Calculations on InGaAlAs<sub>3</sub>(010) surface [#44] (film thickness 8.2 Å) with PBE+D3(BJ) yield a calculated smallest valence-to-conduction band gap at the same k-point of 1.201 eV. Calculations on HfTiSi<sub>4</sub>(010) surface [#38] (film thickness 3.6 Å) with DFT-PBE yield a work function of 4.53 eV. Calculations on Zn<sub>4</sub>S<sub>3</sub>Se [#25] with DFT (LDA) yield a m<sub>e</sub>* of 0.14 m0. Calculations on a sheet of Bi3SbTe6 [Pm] (1 layer) with r2SCAN+D3(BJ) yield a m<sub>e</sub>* of 0.11 m0. Calculations on an isolated sheet of In<sub>2</sub>TeSe [#160] (1 layer thick) with r2SCAN+D3(BJ) (remark: doubtful) yield an ionization potential of 5.62 eV. With DFT-PBE, we obtain for Ca replacing Cd in Sr<sub>3</sub>CdF<sub>8</sub> [#221] (1 in every 4 substituted) an energy of substitution of -5.31 eV. Calculations on Mn replacing Ru in RuSbAs [#31] (ε<sub>biaxial</sub> = -1%, strain plane (010) in the ordered-cell basis, Mn doping level 25%) with DFT-HSE06 yield a calculated occupied-unoccupied gap of 0.000 eV, a total spin moment per cell of 3 Bohr magnetons and a maximum local spin moment of 3.463 Bohr magnetons. With PW91, we obtain for Ca replacing Y in YHfC<sub>4</sub> [#47] (16.7% Ca doping) a N(E) within ~0.4 eV of E<sub>F</sub> of 0.213 states/eV per atom.